First-principles data

| Crystal | Symmetry | Case | Method | Remark | Result |
|---|---|---|---|---|---|
| In3GaSb4 | I-42m | neutral Ga vacancy, 40-atom cell, from the pure elements | r2SCAN+D3(BJ)-ATM | doubtful | energy of formation 2.37 eV |
| Ti4N3 | I4/mmm | - | PET-MAD-S 1.6 (machine-learned potential) | - | E_form -1.84 eV atom⁻¹ |
| VIn₁₅Se₁₆ (vanadium indium selenide) | P3m1, #156 | - | PBEsol+DMFT | - | maximum long-time d-shell magnetic moment in the paramagnetic phase 2.221 μB; largest instantaneous d-shell magnetic moment 2.529 μB |
| TiGaF5 | C2/c | - | HLE17 | doubtful | calculated widest gap in the density of states around EF 2.275 eV |
| CaPb₂Te₃ (calcium lead telluride) | P3̄m1, #164 | - | PET-MAD-S 1.6 (machine-learned potential) | without LO-TO splitting | highest-frequency Γ mode without LO–TO splitting 181 cm⁻¹ |
| ordered InTe₀.₅S₀.₅ | R3m, #160 | - | PET-MAD-S 1.6+D3(BJ) (machine-learned potential) | - | mean atomic volume 30.6 Å3/atom |
| BaSr₂O (barium strontium oxide) | Fd3̄m, #227 | Sr-site Hf, 1 in 16 | r²SCAN | - | lattice parameter a 11.06 Å; average of the 2 shortest interatomic distances from the doping site 1.999 Å; relative change in volume per atom -2.086 % |
| B₄P₂AsSb | P4̄m2, #115 | neutral As vacancy, 32-atom cell, from the pure elements | PBEsol | - | energy of formation 5.29 eV |
| ordered Mg₀.₂₅Cd₀.₇₅S₀.₅Se₀.₅ | Amm2, #38 | Se-site Sb, 1 in 8 | HSE06 | doubtful | calculated widest gap in the density of states around EF 1.068 eV; net μ_spin per cell 0.000 μB; largest local magnetic moment (spin contribution) 0.000 μB |
| Sc₂Ti₂Sn₂N (scandium titanium tin nitride) | I4/mmm, #139 | (001) facet, 14.7 Å film | PBEsol | - | vacuum work function 3.63 eV |
| intermetallic MgCuAgZn₆ | Cm, #8 | - | PBEsol | - | average nearest-neighbor distance around Cu (CN = 12) 2.740 Å; average nearest-neighbor distance around Ag (CN = 12) 2.777 Å |
| intermetallic HfRh₂Al₅(100) | I4/mmm, #139 | 4.1 Å film | PBEsol | - | specific surface energy 2.06 J/m² |
| intermetallic MnAu₅In | P4/mmm, #123 | - | PBEsol+DMFT | - | maximum long-time d-shell magnetic moment in the paramagnetic phase 3.920 μB; largest instantaneous d-shell magnetic moment 3.990 μB |
| intermetallic ZrMoZn₄ | F4̄3m, #216 | neutral Zn antisite on the Zr site, 24-atom cell | BEEF-vdW | - | density of states within about 0.4 eV of the Fermi energy 0.763 states/eV per atom |
| intermetallic Ti₂Pt₂In | P4/mbm, #127 | - | OFR2 | doubtful: it includes the strain energy of another functional's geometry | E_form -0.81 eV atom⁻¹ |
| Sc₅SiSe₄ | - | (100)-oriented film, about 9 Å thick ({310} on the underlying cubic axes), with S for the outermost Se | PBEsol | - | density of states within about 0.2 eV of the Fermi energy 0.524 states/eV per atom |